Calculated properties

## Mo(110) slab with a p(2×1) array of O adatoms in threefold-coordinated hollows (½ monolayer), surface Mo atom (bonded to 2 O and 10 Mo, and to Si of the adsorbate; 1.1 Å below the adsorbate-free surface's top heavy atom) beside intact adsorbed Si2H6, adsorption density 0.89 nm⁻²
r2SCAN ΔSCF on r2SCAN+rVV10 geometries results
remark: its lab check passed, but had no case like this; partly dissociated, with a bond stretched by over 18%
Fermi-referenced Mo 3d5/2 XPS binding energy calibrated to a single measured peak: 228.24 eV
Mo 3d5/2 binding energy shift relative to the substrate peak: 0.34 eV
Mo 3d5/2 BE shift from the substrate line (initial-state part only): 0.42 eV
final-state relaxation term in BE(Mo 3d5/2) − BE(substrate Mo 3d5/2): -0.08 eV

## (101)-oriented α-cristobalite SiO2 with a single-silanol surface concentration of 4.9 × 10¹⁴ cm⁻², Mo atom (in CH3Cl3Mo; bonded to C and 3 Cl, and to O of the surface) of the adsorbed product of the step O-MoCl4* + AlMe3 → O-MoMeCl3* + AlMe2Cl (earlier: MoCl5 binds at O-H and loses Cl as HCl), adsorption density 0.61 nm⁻²
PBEsol ΔSCF on r2SCAN+rVV10 geometries results
remark: its lab check passed, but had no case like this; its calibration, in a metal, may not carry over; the product may have lower forms; about the mean of a spin-split line; functionals disagree widely; less sure for a transition metal in a compound
EB(Mo 3d5/2) (adsorbate-free surface E_vac = 0, calibrated to one experimental line): 237.46 eV